optB88-vdW//rev-vdW-DF2 run on *N2H4 + *I → *NH2NH + *HI on Mo(111) (remark: not checked against measurements) finished: reaction energy (each species adsorbed separately) = 1.31 eV